When MgMnOSe (Pm, no. 6) (ε_biax = +1% in the (010) plane) is calculated with PBE, the volume is 16 Å³ per atom.

When GeBiGa₃Te₇ (P3m1, no. 156) (ε_biax = +0.75% in the (0001) plane) is calculated with r2SCAN+rVV10, the volume is 29 Å³ per atom.